Benchmark for Na6CoSe4 (P63mc)

Lattice constant c: calculated: r2SCAN meta-GGA 7.122 Å | measured: 7.167 Å (Na6ZnO4 type)
Lattice constant a: calculated: r2SCAN meta-GGA 9.257 Å | measured: 9.306 Å (Na6ZnO4 type)